First-principles data

Within PET-OMat-S+D3(BJ) (machine-learned potential), MgGaAlSeS₂Te (P1) is found to have a ΔEf of -0.89 eV atom⁻¹.
Within PBEsol, CuBi₃O₆ (P2/m) is found to have a lowest zone-centre optic mode frequency (negative when imaginary) of 54.34 cm-1.
Within r²SCAN, Fe₂AuC (C2/m) is found to have a DOS within ~0.4 eV of EF of 0.568 states/eV per atom, a spin polarisation in the vicinity of the Fermi level of -61.24 % and a largest on-site spin moment of 1.913 μB.
ordered HgS₀.₂₅Se₀.₇₅ (P3m1) (in the unit cell of Cd₄SSe₃) was studied in HISS+SOC, where its calculated Eg^dir equals 0.177 eV.